Calculated properties

crystal; system; method; remark; ⟨dNN⟩ around Sb [Å]; length of the shortest bond to antimony [Å]; maximum nearest-neighbour distance of Sb [Å]; Sb offset from the regular lattice position [Å]; mean bond distance between the atom to be replaced and its first neighbours in the perfect host crystal [Å]; average linear lattice expansion if the cell were free to relax [%]
4H-SiC:Sb (P63mc, 0.781% of C sites, [Sb] = 3.8×10²⁰ cm⁻³); neutral dopant array, 4 Si nearest neighbours, h site, unrelaxed cell (undoped r2SCAN lattice), site symmetry 3m; r²SCAN; "not checked against measurements; another form is close in energy, and other methods may prefer it"; 2.313; 2.310; 2.323; 0.00; 1.886; 0.290